DFT results

DFT-HSE06 gives LaPdIn3 (I4mm) a D(E) averaged from about 0.2 eV below to about 0.2 eV above E_F of 0.385 states/eV per atom.
DFT-r2SCAN gives tetragonal TaNi₃ a D(E) averaged from about 0.2 eV below to about 0.2 eV above E_F of 0.364 states/eV per atom, a mean Fermi velocity ⟨v_F⟩ of 4.521 10⁵ m/s, a free-carrier plasma energy averaged over all directions of 4.361 eV, a free-carrier plasma energy in the ab plane of 4.506 eV, a c-axis unscreened plasma energy of 4.056 eV and a ρ_0λ averaged over transport directions of 13.24 10⁻¹⁶ Ω m².
r2SCAN+rVV10 predicts that A15 Mo₃Sn has a D(E) averaged from about 0.2 eV below to about 0.2 eV above E_F of 0.566 states/eV per atom.
optB86b-vdW gives CdY₂Ag (P4/mmm, #123) (under biaxial strain of +2.4% in the (001) plane) a D(E) averaged from about 0.2 eV below to about 0.2 eV above E_F of 0.946 states/eV per atom, a mean Fermi velocity ⟨v_F⟩ of 3.048 10⁵ m/s and an average in-plane stress (tensile positive) of 2.031 GPa.
HISS predicts that NiAu₃ (I4/mmm, #139) has a D(E) averaged from about 0.2 eV below to about 0.2 eV above E_F of 0.297 states/eV per atom and a mean Fermi velocity ⟨v_F⟩ of 10.40 10⁵ m/s.
DFT-r2SCAN gives AuGeBi (P3m1, #156) a D(E) averaged from about 0.2 eV below to about 0.2 eV above E_F of 0.449 states/eV per atom and a mean Fermi velocity ⟨v_F⟩ of 10.85 10⁵ m/s.
r2SCAN+D4 predicts that Hg3Bi2I2 (P-1) has a D(E) averaged from about 0.2 eV below to about 0.2 eV above E_F of 0.054 states/eV per atom.
DFT-PBEsol predicts that Sc₄Ir₂Au (R-3m, #166) has a D(E) averaged from about 0.2 eV below to about 0.2 eV above E_F of 0.499 states/eV per atom, a G_Hill of 48.47 GPa, an isotropic Young's modulus in the Voigt–Reuss–Hill (VRH) scheme of 129.2 GPa, a single-crystal elastic constant C11 of 190.1 GPa, a single-crystal elastic constant C12 of 104.0 GPa and a single-crystal elastic constant C13 of 96.25 GPa.